DFT results

Formula & Space group & System & Method & Remark & Result \\
\hline
ordered Ga$_{0.5}$Al$_{0.5}$N & C2/m, #12 & - & LDA & - & computed bandgap energy 1.63 eV \\
Sc$_{2}$MgSe$_{2}$Te$_{2}$ & C2, #5 & - & GGA-PBEsol & - & lowest zone-centre optic mode frequency (negative when imaginary) 42.54 1/cm; mean clamped-ion dielectric constant 6.465; long-wavelength refractive index n$_{∞}$ averaged over polarisation directions 2.542 \\
AlHf$_{3}$ & Pm$\bar{3}$n, #223 & - & HSE & - & G$_{VRH}$ 59.12 GPa; VRH Young's modulus 149.7 GPa; elastic stiffness constant C$_{11}$ 202.5 GPa; elastic stiffness constant C$_{12}$ 58.92 GPa; elastic stiffness constant C$_{44}$ 51.90 GPa; isotropic Poisson ratio (VRH) 0.266 \\
Mn$_{4}$MoTi & F$\bar{4}$3m, #216 & +1.6% equibiaxial strain in (001), other strain components zero & r²SCAN & - & computed bandgap energy 0.00 eV \\
InAg$_{2}$AsSe$_{4}$ & I$\bar{4}$, #82 & - & HSE & - & computed smallest direct gap 1.793 eV \\
InGa3Sb2As2 & R3m & at 8 GPa & GGA-PBEsol & - & G$_{VRH}$ 30.37 GPa; VRH Young's modulus 81.95 GPa; elastic stiffness constant C$_{11}$ 136.8 GPa; elastic stiffness constant C$_{12}$ 71.29 GPa; elastic stiffness constant C$_{13}$ 61.63 GPa; elastic stiffness constant C$_{33}$ 153.2 GPa \\
Ca4PbBi2O2 & Pmm2 & - & GGA-PBEsol & - & conduction-band effective mass 0.23 mₑ \\
GePb8C3 & P3m1 & +1% biaxial strain in the (0001) plane & LAK & - & computed bandgap energy 0.00 eV \\
GaBP$_{2}$ & R3m, #160 & - & GGA-PBEsol & doubtful: the gap is so narrow that the bands may be inverted & conduction-band effective mass 0.36 mₑ \\
Mn$_{3}$W$_{4}$ & R$\bar{3}$m, #166 & same cell size and shape as W$_{4}$Mo$_{3}$ & HSE & - & net magnetization 1.61 μB per atom \\
TaVCS$_{2}$ & P3m1, #156 & - & r2SCAN+rVV10 & - & DOS within ~0.2 eV of E$_{F}$ 0.291 states/eV per atom \\
Na2UO4 & Pbam & +3% shear strain between [010] and [100] & GGA-PBEsol & - & computed smallest direct gap 1.916 eV \\
FeCu12In3 & P4/mmm & +1.5% uniaxial strain along [100] & GGA-PBEsol & - & net magnetization 0.15 μB per atom \\
K2PbSnGeS4 & Cm & - & GGA-PBEsol & - & optical transition energy (median) 3.857 eV \\
PtW$_{8}$ & I4/mmm, #139 & - & r²SCAN & - & ΔH$_{f}$ 0.11 eV/atom \\
C12H32N2O9 & C2 & - & LDA & doubtful: it includes the strain energy of another functional's geometry & ΔH$_{f}$ -0.58 eV/atom \\